{"formula": "monoclinic HfO2", "sg": "P21/c", "case": "Ta on Hf's site next to Y on Hf's site, in its lowest form at each charge", "xc": "HSE06 hybrid DFT", "remark": "not checked against measurements", "relaxation volume (charge -1, Fermi level at the valence band top) [Å³]": 5.1, "relaxation volume (charge -1, Fermi level at the conduction band bottom) [Å³]": 5.1}
{"formula": "rutile GeO2", "sg": "P42/mnm", "case": "interstitial Pt, in the lowest form on its migration path", "xc": "HSE06 hybrid DFT", "remark": "not checked against measurements", "relaxation volume (charge +2, Fermi level at the valence band top) [Å³]": 23.8, "relaxation volume (charge +2, Fermi level at the conduction band bottom) [Å³]": 40.7}
{"formula": "germanium-I", "case": "Sb(Ge)–Vac(Ge) pair, lowest-energy structure taken separately for each charge", "xc": "r2SCAN meta-GGA", "relaxation volume (charge -2, Fermi level at the valence band top) [Å³]": -8.6, "relaxation volume (charge -2, Fermi level at the conduction band bottom) [Å³]": -23.5, "slope of the formation energy with tensile biaxial strain in the (001) plane (charge -2, Fermi level at the valence band top, minimum over orientations) [meV/%]": 32, "slope of the formation energy with tensile biaxial strain in the (001) plane (charge -2, Fermi level at the valence band top, maximum over orientations) [meV/%]": 87, "slope of the formation energy with tensile strain under uniaxial stress along [110] (charge -2, Fermi level at the valence band top, minimum over orientations) [meV/%]": 5, "slope of the formation energy with tensile strain under uniaxial stress along [110] (charge -2, Fermi level at the valence band top, maximum over orientations) [meV/%]": 81}
{"formula": "theta-alumina", "case": "Pdᵢ defect, in the most stable geometry along its diffusion pathway", "xc": "DFT (PBEsol)", "remark": "not checked against measurements", "relaxation volume (charge 0) [Å³]": 17.6}
{"formula": "diamond cubic silicon", "sg": "No. 227", "case": "Se(Si)–Vac(Si) pair, lowest-energy structure taken separately for each charge", "xc": "r2SCAN meta-GGA", "relaxation volume (charge +1, Fermi level at the valence band top) [Å³]": -9.9, "relaxation volume (charge +1, Fermi level at the conduction band bottom) [Å³]": -12.7, "slope of the formation energy with tensile biaxial strain in the (001) plane (charge +1, Fermi level at the valence band top, minimum over orientations) [meV/%]": 28, "slope of the formation energy with tensile biaxial strain in the (001) plane (charge +1, Fermi level at the valence band top, maximum over orientations) [meV/%]": 170, "slope of the formation energy with tensile strain under uniaxial stress along [110] (charge +1, Fermi level at the valence band top, minimum over orientations) [meV/%]": -22, "slope of the formation energy with tensile strain under uniaxial stress along [110] (charge +1, Fermi level at the valence band top, maximum over orientations) [meV/%]": 182}
{"formula": "WSi2", "sg": "I4/mmm", "case": "F migration by the interstitial mechanism, at the highest saddle for diffusion within the (001) plane, F next to 2 Si and 1 W", "xc": "r2SCAN meta-GGA", "remark": "rough, from a coarse k-mesh", "relaxation volume [Å³]": 14.4}
{"formula": "wurtzite GaN", "sg": "P63mc", "case": "Cd on Ga's site next to Sn on Ga's site, in its lowest form at each charge", "xc": "HSE06 hybrid DFT", "remark": "not checked against measurements", "relaxation volume (charge +1, Fermi level at the valence band top) [Å³]": 15.4, "relaxation volume (charge +1, Fermi level at the conduction band bottom) [Å³]": 21.5, "slope of the formation energy with tensile biaxial strain in the (001) plane (charge +1, Fermi level at the valence band top) [meV/%]": -375, "slope of the formation energy with tensile strain under uniaxial stress along [100] (charge +1, Fermi level at the valence band top, minimum over orientations) [meV/%]": -132, "slope of the formation energy with tensile strain under uniaxial stress along [100] (charge +1, Fermi level at the valence band top, maximum over orientations) [meV/%]": -125}
{"formula": "cubic cobalt disilicide", "sg": "No. 225", "case": "added S atom, Co-site kick-out, with the displaced Co kept in the cell", "xc": "r2SCAN meta-GGA", "remark": "probably only metastable against splitting into two defects", "relaxation volume (192-site supercell) [Å³]": 13.5, "distance from the defect atom to the nearest Si atom [Å]": 2.39, "Bader charge of the S defect atom [e]": -1.47}
{"formula": "α-quartz silica", "sg": "No. 154", "case": "B(Si)–Ga(Si) pair, lowest-energy structure taken separately for each charge", "xc": "r2SCAN meta-GGA", "remark": "the pair may not be bound; not checked against measurements", "relaxation volume (charge -2, Fermi level at the valence band top) [Å³]": -5.0, "relaxation volume (charge -2, Fermi level at the conduction band bottom) [Å³]": -34.8, "slope of the formation energy with tensile biaxial strain in the (001) plane (charge -2, Fermi level at the valence band top) [meV/%]": 0, "slope of the formation energy with tensile strain under uniaxial stress along [100] (charge -2, Fermi level at the valence band top, minimum over orientations) [meV/%]": -22, "slope of the formation energy with tensile strain under uniaxial stress along [100] (charge -2, Fermi level at the valence band top, maximum over orientations) [meV/%]": 24}
{"formula": "cubic yttrium oxide", "case": "Ge(Y)–Ge(Y) pair, lowest-energy structure taken separately for each charge", "xc": "HSE06 hybrid DFT", "remark": "not checked against measurements", "relaxation volume (charge +2, Fermi level at the valence band top) [Å³]": -19.7, "relaxation volume (charge +2, Fermi level at the conduction band bottom) [Å³]": -10.5, "slope of the formation energy with tensile biaxial strain in the (001) plane (charge +2, Fermi level at the valence band top, minimum over orientations) [meV/%]": 102, "slope of the formation energy with tensile biaxial strain in the (001) plane (charge +2, Fermi level at the valence band top, maximum over orientations) [meV/%]": 258, "slope of the formation energy with tensile strain under uniaxial stress along [110] (charge +2, Fermi level at the valence band top, minimum over orientations) [meV/%]": -14, "slope of the formation energy with tensile strain under uniaxial stress along [110] (charge +2, Fermi level at the valence band top, maximum over orientations) [meV/%]": 117}
{"formula": "hafnon (hafnium silicate)", "case": "Al(Si)–Ti(Hf) pair, lowest-energy structure taken separately for each charge", "xc": "r2SCAN meta-GGA", "remark": "not checked against measurements", "relaxation volume (charge +1, Fermi level at the valence band top) [Å³]": -1.4, "relaxation volume (charge +1, Fermi level at the conduction band bottom) [Å³]": 2.6}
{"formula": "cubic indium phosphide", "sg": "No. 216", "case": "indium-site vanadium, lowest-energy structure taken separately for each charge", "xc": "DD-r2SCAN", "relaxation volume (charge 0) [Å³]": -9.8, "slope of the formation energy with tensile biaxial strain in the (001) plane (charge 0) [meV/%]": 39, "slope of the formation energy with tensile strain under uniaxial stress along [110] (charge 0) [meV/%]": 19}
{"formula": "zinc-blende GaAs", "sg": "F-43m", "case": "Te on As's site next to a vacancy of Ga, in its lowest form at each charge", "xc": "HSE06 hybrid DFT", "relaxation volume (charge -1, Fermi level at the valence band top) [Å³]": -3.8, "relaxation volume (charge -1, Fermi level at the conduction band bottom) [Å³]": -22.6, "slope of the formation energy with tensile biaxial strain in the (001) plane (charge -1, Fermi level at the valence band top, minimum over orientations) [meV/%]": 12, "slope of the formation energy with tensile biaxial strain in the (001) plane (charge -1, Fermi level at the valence band top, maximum over orientations) [meV/%]": 24, "slope of the formation energy with tensile strain under uniaxial stress along [110] (charge -1, Fermi level at the valence band top, minimum over orientations) [meV/%]": -15, "slope of the formation energy with tensile strain under uniaxial stress along [110] (charge -1, Fermi level at the valence band top, maximum over orientations) [meV/%]": 26}
{"formula": "HZO", "sg": "No. 7", "case": "Mg(Hf)–Ti(Hf) pair, ordered phase of the alloy, minimum-energy defect configuration at each q", "xc": "r2SCAN meta-GGA", "remark": "not checked against measurements", "relaxation volume (charge 0) [Å³]": -2.0, "slope of the formation energy with tensile biaxial strain in the (001) plane (charge 0) [meV/%]": 30, "slope of the formation energy with tensile strain under uniaxial stress along [100] (charge 0) [meV/%]": 16}
{"formula": "cubic calcium fluoride", "case": "Y(Ca)–Vac(Ca) pair, lowest-energy structure taken separately for each charge", "xc": "HSE06 hybrid DFT", "remark": "not checked against measurements", "relaxation volume (charge 0) [Å³]": 6.2}
{"formula": "cubic trimolybdenum silicide", "sg": "No. 223", "case": "migration of the helium interstitial, highest saddle point along the three-dimensional migration path, He adjacent to 3 Mo and 1 Si", "xc": "r2SCAN meta-GGA", "remark": "rough, from a coarse k-mesh", "relaxation volume [Å³]": 7.5}
{"formula": "periclase (magnesium oxide)", "case": "F(O)–Ti(Mg) pair, lowest-energy structure taken separately for each charge", "xc": "HSE06 hybrid DFT", "remark": "not checked against measurements", "relaxation volume (charge +1, Fermi level at the valence band top) [Å³]": 5.5, "relaxation volume (charge +1, Fermi level at the conduction band bottom) [Å³]": 15.8}
{"formula": "beta-silicon nitride", "case": "C(N)–Mg(Si) pair, lowest-energy structure taken separately for each charge", "xc": "HSE06 hybrid DFT", "remark": "not checked against measurements", "relaxation volume (charge 0) [Å³]": 9.5}
{"formula": "tetragonal molybdenum disilicide", "sg": "No. 139", "case": "V_Mo–P complex, P coordinated by 7 Si and 1 Mo", "xc": "r2SCAN meta-GGA", "remark": "rough, from a coarse k-mesh", "relaxation volume [Å³]": 6.7}
{"formula": "A-lanthanum oxide", "case": "Hf(La)–Y(La) pair, lowest-energy structure taken separately for each charge", "xc": "r2SCAN meta-GGA", "remark": "not checked against measurements", "relaxation volume (charge 0) [Å³]": -5.9}
{"formula": "cubic Sc2O3", "sg": "Ia-3", "case": "Al on Sc's site next to interstitial H, in its lowest form at each charge", "xc": "r2SCAN meta-GGA", "remark": "not checked against measurements", "relaxation volume (charge +1, Fermi level at the valence band top) [Å³]": -5.7, "relaxation volume (charge +1, Fermi level at the conduction band bottom) [Å³]": -4.4, "slope of the formation energy with tensile biaxial strain in the (001) plane (charge +1, Fermi level at the valence band top, minimum over orientations) [meV/%]": 47, "slope of the formation energy with tensile biaxial strain in the (001) plane (charge +1, Fermi level at the valence band top, maximum over orientations) [meV/%]": 107, "slope of the formation energy with tensile strain under uniaxial stress along [110] (charge +1, Fermi level at the valence band top, minimum over orientations) [meV/%]": 4, "slope of the formation energy with tensile strain under uniaxial stress along [110] (charge +1, Fermi level at the valence band top, maximum over orientations) [meV/%]": 47}
{"formula": "CuAu-type InGaAs₂", "case": "In(As) defect, ordered phase of the alloy, minimum-energy defect configuration at each q", "xc": "HSE06 hybrid DFT", "remark": "not checked against measurements", "relaxation volume (charge 0) [Å³]": 11.0, "slope of the formation energy with tensile biaxial strain in the (001) plane (charge 0) [meV/%]": 44, "slope of the formation energy with tensile strain under uniaxial stress along [100] of the tetragonal cell (charge 0, minimum over orientations) [meV/%]": -74, "slope of the formation energy with tensile strain under uniaxial stress along [100] of the tetragonal cell (charge 0, maximum over orientations) [meV/%]": 117}
{"formula": "monoclinic ZrO2", "sg": "P21/c", "case": "C on O's site next to Sr on Zr's site, in its lowest form at each charge", "xc": "DD-r2SCAN", "remark": "not checked against measurements", "relaxation volume (charge +2, Fermi level at the valence band top) [Å³]": 13.7, "relaxation volume (charge +2, Fermi level at the conduction band bottom) [Å³]": 14.3, "slope of the formation energy with tensile biaxial strain in the (001) plane (charge +2, Fermi level at the valence band top) [meV/%]": -152, "slope of the formation energy with tensile strain under uniaxial stress along [100] (charge +2, Fermi level at the valence band top) [meV/%]": -12}
{"formula": "β-Ga2O3", "sg": "C2/m", "case": "Be on Ga's site next to C on O's site, in its lowest form at each charge", "xc": "DD-r2SCAN", "remark": "not checked against measurements", "relaxation volume (charge +1, Fermi level at the valence band top) [Å³]": 3.6, "relaxation volume (charge +1, Fermi level at the conduction band bottom) [Å³]": 10.8, "slope of the formation energy with tensile biaxial strain in the (001) plane (charge +1, Fermi level at the valence band top) [meV/%]": -19, "slope of the formation energy with tensile strain under uniaxial stress along [100] (charge +1, Fermi level at the valence band top) [meV/%]": -4}